Simulation summary

A substitutional W impurity in c-silicon (lowest-energy configuration for each charge state) was studied in HSE06, where its relaxation volume (charge 0) equals 6.5 Å³, its slope of the formation energy with tensile biaxial strain in the (001) plane (charge 0) equals -50 meV/% and its slope of the formation energy with tensile strain under uniaxial stress along [110] (charge 0) equals -23 meV/%. Si-site Ge in 3C-silicon carbide (lowest-energy configuration for each charge state) was studied in HSE06 (remark: not checked against measurements), where its relaxation volume (charge 0) equals 3.0 Å³, its slope of the formation energy with tensile biaxial strain in the (001) plane (charge 0) equals -57 meV/% and its slope of the formation energy with tensile strain under uniaxial stress along [110] (charge 0) equals -30 meV/%. Hf-site In in baddeleyite-type hafnium oxide (lowest-energy configuration for each charge state) was studied in HSE06 (remark: not checked against measurements), where its relaxation volume (charge -1, Fermi level at the valence band top) equals 3.5 Å³, its relaxation volume (charge -1, Fermi level at the conduction band bottom) equals 3.5 Å³, its slope of the formation energy with tensile biaxial strain in the (001) plane (charge -1, Fermi level at the valence band top) equals -77 meV/% and its slope of the formation energy with tensile strain under uniaxial stress along [100] (charge -1, Fermi level at the valence band top) equals -55 meV/%.